DFT results

compound & symmetry & case & method & remark & DOS within ~0.4 eV of E$_F$ [states/eV per atom] \\
\hline
tetragonal MgLaPtGe$_2$ & I$\bar{4}$m2, #119 & - & r²SCAN+SOC & - & 0.250 \\
monoclinic Ca$_3$Ir$_2$Si$_4$ & C2/m, #12 & neutral Ir on the Si site (Ir$_{\mathrm{Si}}$) (next to 3 Ir), supercell size: 27 atoms & r2SCAN & - & 0.432 \\
WMo4Ge10 & Fmmm & - & HSEsol & - & 0.123 \\
cubic Ca$_6$VO$_8$ & Fm$\bar{3}$m, #225 & - & OFR2 & doubtful: the average over energy may be far from the value at the Fermi level itself, and can even change the other way & 0.269 \\
hexagonal titanium aluminum carbide 312 & P6$_3$/mmc, #194 & Sb substituting for Ti (Sb$_{\mathrm{Ti}}$) (3-fold site), substituted fraction x = 1/24 & HISS & - & 0.240 \\
monoclinic CaPd$_4$Au$_8$ & C2/m, #12 & neutral Au self-interstitial (Au$_{\mathrm{i}}$), supercell size: 26 atoms & r²SCAN+SOC & - & 0.363 \\
tetragonal ZrNi$_2$Si$_2$ & I4/mmm, #139 & Zn substituting for Si (Zn$_{\mathrm{Si}}$), substituted fraction x = 1/10 & PBEsol & - & 0.643 \\
hexagonal Ti$_2$Sn & P6$_3$/mmc, #194 & Si substituting for Ti (Si$_{\mathrm{Ti}}$) (11-fold site), substituted fraction x = 1/24 & HISS & - & 0.424 \\
tetragonal La$_2$AgAl$_7$ & P$\bar{4}$m2, #115 & neutral Al vacancy defect (Vac$_{\mathrm{Al}}$) (site 3 of 5), supercell size: 40 atoms & HSE06 & - & 0.255 \\
monoclinic Au$_5$Ga$_2$Pb$_2$ & C2/m, #12 & - & r²SCAN+SOC & - & 0.338 \\
trigonal TaReSi & P31m, #157 & - & rev-vdW-DF2 & - & 0.571 \\
Au15AgIn4 & P4/mmm & Zn substituting for In (site 2 of 2), 1 in 8 & PBEsol & - & 0.329 \\
BaPdCu5P2 & P4/mmm & neutral P vacancy, 36-atom cell & HISS & - & 0.173 \\
Zr6RhSn & Pm-3 & Pt substituting for Rh, 1 in 4 & PBEsol & - & 1.061 \\
tetragonal ordered Mg$_{0.25}$Cd$_{0.25}$Hg$_{0.5}$Te$_{0.125}$Se$_{0.875}$ & I4mm, #107 & - & PBEsol & - & 0.349 \\
tetragonal V$_5$B$_2$C & I4/mcm, #140 & - & MN15-L & - & 0.420 \\
B2 PdAl & Pm-3m & - & LAK & - & 0.309 \\
triclinic Cu$_2$C$_3$S$_3$ & P$\bar{1}$, #2 & - & MN15-L & - & 0.188 \\
trigonal V$_2$CoNi$_2$Si$_4$ & P3m1, #156 & neutral Si vacancy defect (Va$_{\mathrm{Si}}$) (next to 1 Co, 3 Ni and 6 Si), supercell size: 36 atoms & r2SCAN & doubtful & 0.573 \\
trigonal dimolybdenum carbide & P$\bar{3}$1m, #162 & Mg substituting for Mo (Mg$_{\mathrm{Mo}}$), substituted fraction x = 1/18 & PBEsol & - & 0.570 \\
Pd2Ge & P31m & As substituting for Ge (site 2 of 2), 1 in 9 & PBEsol & - & 0.214 \\
monoclinic ordered NbAs$_{0.25}$P$_{0.75}$ & Cm, #8 & C substituting for As (C$_{\mathrm{As}}$) (site 1 of 2), substituted fraction x = 1/4 & BEEF-vdW & doubtful: the average over energy may be far from the value at the Fermi level itself, and can even change the other way & 0.384 \\
orthorhombic Y$_7$Pd$_2$S$_2$ & Imm2, #44 & - & HSE06 & - & 0.664 \\
tetragonal LaRhPdSbAs & P4/nmm, #129 & neutral C interstitial (C$_{\mathrm{i}}$), supercell size: 30 atoms & r²SCAN+SOC & - & 0.423 \\